- LaBiTa₂O₈ (P1, triclinic): r²SCAN, static, by perturbation theory powder d_eff in the static limit 4.45 pm/V, maximum static SHG coefficient for parallel polarizations 7.60 pm/V
- wurtzite LiBr (P6₃mc, hexagonal): r²SCAN, static, by perturbation theory powder d_eff in the static limit 0.25 pm/V, static second-harmonic d coefficient for like polarizations in the most favorable direction 0.61 pm/V